Simulation summary

monoclinic Ge4Si9C (space group Cm) | GFN1-xTB (tight binding) | density of states within about 0.4 eV of the Fermi level 0.088 states/eV per atom
hexagonal Ti2Sn (space group P6_3/mmc), substitutional palladium impurity at the tin site (Pd_Sn), x_Pd = 16.7% | mBEEF | density of states within about 0.4 eV of the Fermi level 1.003 states/eV per atom
tetragonal Hf5Fe2Au (space group I4/mcm), neutral iron vacancy (V_Fe), 32-atom supercell | DFT-PBEsol | density of states within about 0.4 eV of the Fermi level 0.966 states/eV per atom
YbAgIn2 (space group Cmcm) | r2SCAN+SOC | density of states within about 0.4 eV of the Fermi level 2.666 states/eV per atom
monoclinic Sr3Ag8In3 (space group C2/m), substitutional tin impurity at the indium site (Sn_In) (next to 6 Ag and 2 In), on 1 of 6 sublattice sites | r2SCAN+D3(BJ) | density of states within about 0.4 eV of the Fermi level 0.432 states/eV per atom
CsCo3O6 (space group C2/m) | DFT (LDA) | density of states within about 0.4 eV of the Fermi level 0.796 states/eV per atom
monoclinic MgGa5 (space group C2/m) | HISS | density of states within about 0.4 eV of the Fermi level 0.314 states/eV per atom
Cr3Si-type Nb3Si, substitutional gallium impurity at the silicon site (Ga_Si), on 1 of 8 sublattice sites | DFT (LDA) | density of states within about 0.4 eV of the Fermi level 1.100 states/eV per atom
monoclinic Zr2TiSe3Te3 (space group Cm), substitutional bromine impurity at the selenium site (Br_Se) (next to 3 Zr), on 1 of 9 sublattice sites | HSE06+D3(BJ) | density of states within about 0.4 eV of the Fermi level 0.252 states/eV per atom
RuB (space group P-6m2), W substituting for Ru, 1 in 18 | HISS | density of states within about 0.4 eV of the Fermi level 0.180 states/eV per atom
hexagonal Ce3FeAlS7 (space group P6_3) | DFT-PBEsol | density of states within about 0.4 eV of the Fermi level 2.176 states/eV per atom | spin polarisation near the Fermi level 54.26 % | largest spin moment on one atom 2.099 μB
tetragonal MoRh2Co (space group I4/mmm), neutral rhodium vacancy (V_Rh), 32-atom supercell | DFT-r2SCAN | density of states within about 0.4 eV of the Fermi level 0.725 states/eV per atom | spin polarisation near the Fermi level -18.14 % | net spin moment of the cell 16.01 μB | largest spin moment on one atom 1.938 μB
monoclinic Pd4Au3In2 (space group C2/m) | DFT-PBEsol | density of states within about 0.4 eV of the Fermi level 0.344 states/eV per atom | shear modulus (Hill average) 38.68 GPa | Young's modulus (Hill average) 107.6 GPa | Poisson's ratio (Hill average) 0.391 | longitudinal speed of sound in a polycrystal 3.932 km/s | transverse speed of sound in a polycrystal 1.662 km/s
ZrNi5Si (space group P4/mmm), Pt substituting for Ni (12-fold site), 1 in 20 | DFT-PBEsol | density of states within about 0.4 eV of the Fermi level 0.332 states/eV per atom
tetragonal IrCoPt (space group I4mm) | DFT-r2SCAN | density of states within about 0.4 eV of the Fermi level 1.008 states/eV per atom | largest spin moment on one atom 2.094 μB
hexagonal Mn5BGe3 (space group P6_3/mcm), neutral interstitial hydrogen atom (H_i), 36-atom supercell | DFT-PBEsol | density of states within about 0.4 eV of the Fermi level 0.726 states/eV per atom | spin polarisation near the Fermi level -14.84 % | net spin moment of the cell 40.76 μB | largest spin moment on one atom 2.154 μB
rhombohedral SrCuBi (space group R3m) | DFT-HSE06 | density of states within about 0.4 eV of the Fermi level 0.090 states/eV per atom
trigonal Ba3AlSn2O9 (space group P-3m1) | r2SCAN+SOC | density of states within about 0.4 eV of the Fermi level 0.595 states/eV per atom
tetragonal MgRh2Al (space group P4/mmm), substitutional cadmium impurity at the magnesium site (Cd_Mg), on 1 of 8 sublattice sites | optB88-vdW | density of states within about 0.4 eV of the Fermi level 0.317 states/eV per atom
tetragonal Mg2In9Sn (space group P4/mmm) | r2SCAN+D3(BJ)-ATM | density of states within about 0.4 eV of the Fermi level 0.401 states/eV per atom
hexagonal ordered Sr0.5Ca0.5Ni2Sn (space group P-6m2), substitutional antimony impurity at the tin site (Sb_Sn), on 1 of 8 sublattice sites | BEEF-vdW | density of states within about 0.4 eV of the Fermi level 0.646 states/eV per atom
tetragonal NbAgIn2 (space group P4/mmm), substitutional lithium impurity at the silver site (Li_Ag), on 1 of 8 sublattice sites | DFT-PBEsol | density of states within about 0.4 eV of the Fermi level 0.393 states/eV per atom
TiHfCN (space group P4mm), O substituting for C (site 1 of 3), 1 in 12 | DFT-HSE06 | density of states within about 0.4 eV of the Fermi level 0.231 states/eV per atom
rhombohedral Ti3GaN (space group R-3m) | DFT-PBEsol | density of states within about 0.4 eV of the Fermi level 1.049 states/eV per atom